We ran PBEsol0 on MgO [P4₂/mnm] and found that its computed band gap is 5.74 eV. When MgO (magnesia, Fm-3m) is measured, the band gap is 7.8 eV. We ran r²SCAN on GaAlNP [P3m1] (external pressure of 4.5 GPa) and found that its lattice constant a is 3.467 Å, its lattice constant c is 5.742 Å, its density is 3.937 g/cm³, its mean distance to the nearest neighbour is 2.013 Å, its shortest distance from N to its first shell of neighbours is 1.867 Å and its longest distance from N to its first shell of neighbours is 2.082 Å.